Q: What does r2SCAN+rVV10 give for CePa2O7 (No. 71)?
A: The ρ is 9.98 g/cc, the formation energy with respect to competing phases is 123 meV atom⁻¹ and the cohesive energy of the solid is 7.53 eV/atom.

Q: What does r2SCAN+rVV10 give for LiSr2AlGe2 (No. 72)?
A: The modulus of rigidity (G) is 34 GPa and the elastic modulus (E) is 82 GPa.